Computed values

BaZrF6 (barium hexafluorozirconate) [Cmme, #67], hole carriers | r2SCAN + SOC | thermoelectric power at 900 K and a carrier density of 1e+18 cm⁻³: 864 μV/K | thermoelectric power at 900 K and a carrier density of 1e+19 cm⁻³: 665 μV/K | thermoelectric power at 900 K and a carrier density of 1e+20 cm⁻³: 467 μV/K | thermoelectric power at 900 K and a carrier density of 1e+21 cm⁻³: 271 μV/K
MnScInSe3 [Cmcm] | r2SCAN+rVV10 | atomic volume: 24 Å3/atom
Cr2ScRbO8 [C2/m, #12], hole carriers | r2SCAN + SOC | maximum PF/τ at room temperature: 8.9 ×10¹⁰ W/(m K² s) | maximum PF/τ at 600 K: 15 ×10¹⁰ W/(m K² s) | maximum PF/τ at 900 K: 16 ×10¹⁰ W/(m K² s)
Cu3(AsO4)2 (copper arsenate) [P-1, #2] | r2SCAN (remark: without LO-TO splitting) | highest-frequency Γ mode without LO–TO splitting: 867 cm-1
Li2Sm2Ge3 [Cmcm] | r2SCAN | intrinsic resistivity at 300 K: 67 μΩ cm
Ba2Ni(PO4)2 [P21/c] | r2SCAN+U | shortest P–O distance: 1.52 Å | shortest Ni–O distance: 2.05 Å | shortest Ba–O distance: 2.62 Å
Al7C3N3 [P6_3mc, #186], T = 600 K | r2SCAN | κ_L,a: 20 W m-1 K-1 | phonon thermal conductivity along b: 20 W m-1 K-1 | κ_L,c: 12 W m-1 K-1
YScN2 [P4/mmm], holes | HSE06 + SOC | largest ratio of power factor to scattering time at room temperature with a thermopower of at least 100 μV/K in magnitude: 9.9 ×10¹⁰ W/(m K² s)